transition-state theory on r2SCAN+rVV10 run on methylated amorphous SiO2 (a model of SiOCH), with 2.8 Si-CH3 and 1.4 OH per nm², carrying the product of Ru(chd)(CO)3 → Ru(chd)(CO)2* + CO, reaction Ru(chd)(CO)2* + H2 → Ru(chd)(CO)(H2)* + CO, cell footprint 1.45 nm², gas pressure set to 10 Pa (remark: not checked against measurements; an approximate top, which may be no true saddle; an unconfirmed saddle; one patch of a glass that a learned potential made; the slab may have a lower form; with estimated vibrations) finished: log10(ν / s⁻¹) of the reaction out of the adsorbed state at 250 °C = 9.8, lg(k/s⁻¹) for the reaction starting from the adsorbed state, 250 °C = -4.4
transition-state theory on r2SCAN+rVV10 run on Ru(0001) (clean surface), reaction RuCpEt(CO)2 → Ru(C5H5)Et(CO)* + CO* (RuCpEt(CO)2 = dicarbonyl(cyclopentadienyl)(ethyl)ruthenium) at a full inhibitor layer of acetylacetone (enol) (bound by Hacac → C5H7O2* + ½ H2; 2.5 per nm²), less one molecule per cell,, cell footprint 1.57 nm², gas pressure set to 10 Pa (remark: not checked against measurements; from a constrained structure, not a true saddle; the top may be a constrained point on the way into the layer; with estimated vibrations) finished: log10(ν / s⁻¹) of the reaction out of the adsorbed state at 250 °C = 11.4, lg(k/s⁻¹) for the reaction starting from the adsorbed state, 250 °C = 7.8
transition-state theory on r2SCAN+rVV10 run on W(110) (clean surface), reaction AlMe3 → AlMe2* + Me* (AlMe3 = trimethylaluminium) at a full inhibitor layer of bis(dimethylamino)dimethylsilane (bound by SiMe2(NMe2)2 → SiC4H12N* + C2H6N*; 1.3 per nm²), less one molecule per cell,, cell footprint 1.48 nm², gas pressure set to 10 Pa (remark: not checked against measurements; from a constrained structure, not a true saddle; with estimated vibrations) finished: log10(ν / s⁻¹) of the reaction out of the adsorbed state at 250 °C = 13.1, lg(k/s⁻¹) for the reaction starting from the adsorbed state, 250 °C = 11.0
transition-state theory on r2SCAN+rVV10 run on amorphous Si3N4 with 4.3 NH2 and 4.3 NH per nm², reaction Ru(tmm)(CO)3 → Ru(tmm)(CO)2* + CO (Ru(tmm)(CO)3 = tricarbonyl(trimethylenemethane)ruthenium) at a full inhibitor layer of acetic acid (bound by AcOH + NH2* → C2H3O2* + NH3; 4.3 per nm²), 1.16 nm² cell, gas at 10 Pa (remark: not checked against measurements; a spectator ligand has slipped on or left its metal; from a constrained structure, not a true saddle; its edge-sharing tetrahedra may be unusually reactive; one patch of a glass that a learned potential made; the constraint may raise the top; the slab has a lower form; the true top may be higher; with estimated vibrations) finished: log10(ν / s⁻¹) of the reaction out of the adsorbed state at 250 °C = 13.5, lg(k/s⁻¹) for the reaction starting from the adsorbed state, 250 °C = -8.9